HSE06 hybrid DFT gives MgHfAg4 in Cmmm (at 3 GPa) a calculated energy gap of 0.0 eV. DFT-LDA gives Rb2S2Te in Cmc2_1, No. 36 a calculated energy gap of 1.0 eV.